Si diffusion along the Σ17 (530)[001] symmetric tilt grain boundary in bcc W was studied in r2SCAN (remark: this method missed its lab check), where its migration energy of the Si–vacancy pair on W sites along [35̄0] equals 2.23 eV, its Si interstitial(cy) migration barrier along [001] equals 2.19 eV and its Si interstitial(cy) migration barrier along [35̄0] equals 3.29 eV.